DFT results

Q: What does r²SCAN with HSE06 band edges give for Sn on Hf's site in HfSiO4 (space group I41/amd)?
A: The zero phonon line (hole capture at charge -2) is 5.05 eV, the relaxation energy (hole capture at charge -2) is 1.15 eV, the mean phonon energy (hole capture at charge -2) is 76 meV, the lower bound on the Huang Rhys factor (hole capture at charge -2) is 15.1, the classical barrier to nonradiative capture (hole capture at charge -2) is 3.31 eV and the emission width at 300 K (hole capture at charge -2) is 0.74 eV.

Task: estimate the PBE0-D3(BJ) result for the gas-phase reaction Al(CH3)ClI → AlCl + CH3I (remark: not checked against measurements).
Answer: reaction enthalpy at 298 K 264.3 kJ/mol and reaction entropy at 298 K and 1 bar 114 J/(mol K)

Q: What does optB88-vdW//r²SCAN+rVV10 give for HCOOH adsorbed on methylated a-SiO2 (SiOCH model) with 2.8 Si-CH3 and 1.4 OH per nm² (1.45 nm² cell) (remark: not checked against measurements; one patch of a glass that a learned potential made; the slab may have a lower form)?
A: The molecular adsorption energy (negative if bound) is -0.85 eV.

Task: estimate the LC-ωPBE-D3(BJ)/SMD//B3LYP-D4 result for the aqueous cleavage of the Si-O bond of Si(OH)-O at a corner of the cage Si4O6, whose other corners bear H (a cluster model of SiO2) by HF (3 further explicit waters, etchant at 1 mol/L, associative path) (remark: this method missed its lab check).
Answer: Gibbs energy of the reactant complex relative to the separated reactants (25 °C) 24.1 kJ/mol, Gibbs energy of the first transition state relative to the separated reactants (Si-F forms, 25 °C) 45.3 kJ/mol, Gibbs energy of the intermediate relative to the separated reactants (adduct, 25 °C) 28.8 kJ/mol and Gibbs energy of the product complex relative to the separated reactants (25 °C) -57.0 kJ/mol

Q: What does harmonic transition-state theory on RPBE//rev-vdW-DF2 give for the reaction Al(hfac)(CH3)* → Al(hfac)* + CH3* on Rh(211) (hfac: hexafluoroacetylacetonate)?
A: The log10 of the forward rate constant in s⁻¹ (200 °C) is 12.6, the log10 of the forward rate constant in s⁻¹ (300 °C) is 12.6, the log10 of the forward rate constant in s⁻¹ (400 °C) is 12.7 and the log10 of the backward rate constant in s⁻¹ (300 °C, per site at unit coverages) is 7.6.

Q: What does transition-state theory on r²SCAN+rVV10 give for tricarbonyl(trimethylenemethane)ruthenium adsorbed on wurtzite CoO(0001) with 5.7 bridging OH per nm² (a model of native cobalt oxide) (1.40 nm² cell, gas at 10 Pa) (remark: not checked against measurements)?
A: The log10 of the equilibrium fractional coverage by the intact molecule, ignoring reactions (250 °C) is -7.4.

Task: estimate the optB88-vdW//r²SCAN+rVV10 result for (cyclopentadienyl)tris(dimethylamido)hafnium adsorbed on a full inhibitor layer of 3-hexyne (bound by hexyne → C6H9* + ½ H2; 3.4 per nm²), less one molecule per cell, on clean W(110) surface (1.48 nm² cell) (remark: not checked against measurements).
Answer: molecular adsorption energy (negative if bound) -1.12 eV

Q: What does r²SCAN give for w-GaN:In with In at 8.33% of cation sites ((0001) film at -1% biaxial strain, one quasi-random Ga44In4N48 cell) (remark: the same calculation in r2SCAN+rVV10 missed its lab check)?
A: The optical permittivity perpendicular to c is 5.46 and the optical permittivity along c is 5.71.